DFT results

At the HSE06 ΔSCF on r²SCAN+rVV10 geometries level, a C atom (in a molecule with no bond to the surface; bonded to 3 H and N; one of 10 alike) of intact adsorbed Ta(NMe2)5 on amorphous SiO2 with 4.1 OH groups/nm² (areal coverage of 0.69 per square nanometer) (remark: not checked against measurements; one small patch, and a learned potential made the glass; the surface is metastable, as it has a lower form; at best metastable, as a reacted form is lower) shows a C 1s XPS binding-energy shift relative to C bonded to 3 H and N in gas-phase pentakis(dimethylamino)tantalum of -0.13 eV.

At the r²SCAN ΔSCF on r²SCAN+rVV10 geometries level, a C atom (bonded to O and Co, and to O of the surface) of intact adsorbed dicobalt hexacarbonyl tert-butylacetylene on clean α-Al2O3(0001) (areal coverage of 0.73 per square nanometer) (remark: not checked against measurements; a bond of the surface opens; less sure, as electrons probably drifted into a level that the hole pulls down) shows a core-level C 1s binding-energy shift (relative to C bonded to O and Co in gaseous CCTBA, a mean over 6 such atoms) of 0.04 eV and a final-state (screening) part of the C 1s shift (relative to C bonded to O and Co in gaseous CCTBA, a mean over 6 such atoms) of -1.20 eV.

According to RPBE ΔSCF on r²SCAN+rVV10 geometries, a C atom (in C12H33HfN4, which has no bond to the surface; bonded to 2 H, N and C; C-N 1.46 Å, C-C 1.51 Å) of reacted Hf(NEtMe)4 (turned into C12H33HfN4 (with H from the slab, with no bond to the surface)) on H_fcc/Ru(0001) at θ_H = 1 (areal coverage of 0.63 per square nanometer) (remark: not checked against measurements; other products may be lower; the hole is probably overscreened in this small cell) has a core-level C 1s binding-energy shift (relative to C bonded to 2 H, N and C in gaseous Hf(NEtMe)4, after adding the adsorbate-free surface's work function) of 0.13 eV.

According to PBEsol ΔSCF on r²SCAN+rVV10 geometries, a C atom (bonded to 3 H and N; one of 8 alike) of intact adsorbed Hf(NMe2)4 on amorphous Si3N4 slab with 4.3 F/nm² and 4.3 NH/nm² on its surface (areal coverage of 0.86 per square nanometer) (remark: not checked against measurements; one small patch, and a learned potential made the glass; the surface is metastable, as it has a lower form) has a core-level C 1s binding-energy shift relative to C bonded to 3 H and N in gaseous Hf(NMe2)4, a mean over 8 such atoms of -0.11 eV.

At the r²SCAN ΔSCF on r²SCAN+rVV10 geometries level, a C atom (in C9H16HfN2; bonded to H, 2 C and Hf; one of 5 alike) of the adsorbed product of the step O-Hf(C5H5)(NMe2)2* + O → O-Hf(C5H5)(NMe2)(NMeCH2)* + OH (earlier: HfCp(NMe2)3 binds at O-H and loses NMe2 as HNMe2) on HfO2(-111) (monoclinic, hydroxylated, 2.3 terminal OH nm⁻² + 2.3 bridging OH nm⁻²) (areal coverage of 0.76 per square nanometer) (remark: not checked against measurements; the product may have lower forms) shows a C 1s core-level shift with respect to C bound to H, 2 C and Hf in gas-phase CpHf(NMe2)3 of -0.32 eV, an initial-state part of the C 1s shift (relative to C bonded to H, 2 C and Hf in gaseous HfCp(NMe2)3) of 0.54 eV and a final-state part of the C 1s core-level shift relative to C bonded to H, 2 C and Hf in gas-phase HfCp(NMe2)3 of -0.86 eV.

At the RPBE ΔSCF on r²SCAN+rVV10 geometries level, a C atom (in C4H12NSi; bonded to 2 H, N and C; one of 2 alike) of the adsorbed product of the step SiH2(NEt2)2 → SiH2(NEt2)* + NEt2* on bare TiN(100) (coverage 0.86 per nm²) (remark: not checked against measurements; the program warned about the relaxation's electronic state; the product may have lower forms; the hole is probably overscreened in this small cell) shows a core-level C 1s binding-energy shift (relative to C bonded to 2 H, N and C in gaseous SiH2(NEt2)2, after adding the adsorbate-free surface's work function) of -1.44 eV.